Computed values

monoclinic BiSb3O8 (C2, monoclinic) (+3% biaxial strain in the (001) plane, other dimensions held) was studied in DFT-r2SCAN, where its calculated band gap equals 2.7 eV.

Al6PAs5 (C222) (-1.5% biaxial strain in the (001) plane) was studied in DD-r2SCANH, where its calculated band gap equals 2.1 eV.

tetragonal GaAl2P2Sb (I-4m2, tetragonal) (at 4 GPa) was studied in PBEsol+D3(BJ), where its calculated band gap equals 0.9 eV.

trigonal BaCd2O3 (P-3m1, trigonal) (on the lattice of SrCd2O3) was studied in DD-r2SCANH, where its calculated band gap equals 2.9 eV.

Within DFT-HSE06, CdHg4SeTe4 (R3m) (+3% biaxial strain in the (11-20) plane) is found to have a calculated band gap of 0.0 eV.

triclinic TlTeH (P-1, triclinic) (+1.6% biaxial strain in the (100) plane) was studied in DFT (LDA), where its calculated band gap equals 0.0 eV.

Sc2HfIr2 (P-3m1) (+1.5% uniaxial strain along [11-20]) was studied in DFT-HSE06, where its calculated band gap equals 0.0 eV.

Within SG4, tetragonal Hg2SnSiAs4 (I-4, tetragonal) (+2% biaxial strain in the (001) plane, other dimensions held) is found to have a calculated band gap of 0.0 eV.